Computed values

TiPt2Se3Te3 (P3m1, no. 156), P-on-Te substitution (site 1 of 3), site fraction 1/12 by r2SCAN+D3(BJ) -> a-axis length 3.840 Å, c lattice constant 16.43 Å, average distance from the dopant site to its 3 nearest neighbors 2.388 Å, volume change per atom -1.286 %
InGa3N4 (Pmm2, no. 25), P-on-N substitution (next to 2 Ga and 2 In), site fraction 1/16 by r2SCAN meta-GGA -> a-axis length 3.286 Å, cell length b 6.674 Å, c lattice constant 4.658 Å, average distance from the dopant site to its 4 nearest neighbors 2.310 Å, volume change per atom 3.597 %
zinc-blende CdS (F-43m) by r2SCAN-L -> calculated largest Eg near the Fermi energy 1.333 eV, calculated E_gap (HOMO-LUMO) 1.333 eV [lab value: band gap = 2.4 eV (zincblende, 300 K, direct)]
Ti2Rh3Cu (P-3m1, no. 164), (10-10) slab, 7.4 Å thick layer by GGA-PBEsol -> work function φ 4.21 eV
cubic Ba2CaWO6, (1 1 0) slab, 8.9 Å thick layer by HSE06 hybrid DFT -> surface energy 1.01 J/m²
MnFe2PdNi2 (P4mm, no. 99) by GGA-PBEsol -> DOS within ~0.2 eV of EF 0.799 states/eV per atom, spin polarization P close to the Fermi level -42.59 %, shear modulus (VRH average) 82.80 GPa, E_VRH 215.0 GPa, elastic constant C11 301.5 GPa, elastic constant C12 52.54 GPa
InGa7Se4S4 (Pm, no. 6), neutral Ga self-interstitial, 32 atoms/cell by optB88-vdW -> calculated largest Eg near the Fermi energy 1.166 eV, calculated E_gap (HOMO-LUMO) 0.000 eV
Ba2Pt6BGe (R-3m, no. 166), Cl-on-B substitution, site fraction 1/4 by GGA-PBEsol -> DOS within ~0.4 eV of EF 0.386 states/eV per atom
BaNb2O6 (Pbam, no. 55) by GGA-PBEsol -> me* 0.95 m_0
Cs2TlTiCl6 (R-3, no. 148), neutral Tl self-interstitial, 30 atoms/cell by r2SCAN meta-GGA -> total spin magnetic moment of the cell 4 Bohr magnetons, largest local magnetic moment (spin contribution) 1.325 Bohr magnetons
InMnVF6 (P312, no. 149), (11-20) slab, 5.5 Å thick layer by r2SCAN meta-GGA -> E_vac − E_VBM 5.19 eV
Pd4Au (Immm, no. 71), neutral Pd antisite on the Au site, 35 atoms/cell by MS0 -> DOS within ~0.4 eV of EF 1.485 states/eV per atom
thortveitite-type Mn2V2O7 by r2SCAN+rVV10 -> net magnetic moment μ 0.91 μB per atom
Ca2Pt4Zn3Ga (P-4m2, no. 115), neutral Pt vacancy defect (site 2 of 3), 30-atom cell, μi = μi(pure element) by MS0 (remark: doubtful: it includes the strain energy of another functional's geometry) -> ΔEf 1.69 eV
Ca2PtSi (P21/m, no. 11) by PET-OMAD-S (machine-learned potential) -> shear modulus (VRH average) 22.66 GPa, E_VRH 60.02 GPa, Poisson's ratio from the Hill-averaged bulk and shear moduli 0.324, vL (polycrystal) 4.047 km/s, polycrystalline transverse sound velocity 2.065 km/s, θD from elastic constants 239.8 K
Pt9CuZn2 (P4/mmm, no. 123), neutral Cu antisite on the Pt site (site 1 of 4), 48 atoms/cell by mTASK -> DOS within ~0.4 eV of EF 0.696 states/eV per atom